La on Al's site in a stack of amorphous Al2O3 between Mo(110) electrodes with 6.2 more O per nm², interface 2, a-Al2O3 side, 9.1 Å from the electrode's surface plane, site bonded to 4 O, 8.9×10¹³ /cm² by LAK (remark: one site in one model; the defect moves or rebonds away from this site) => charge state at the electrode Fermi level 0.00 e, electron transfer to the electrode from the defect (QTAIM/Bader), number of electrons 0.03, Bader charge of the La atom 2.16 e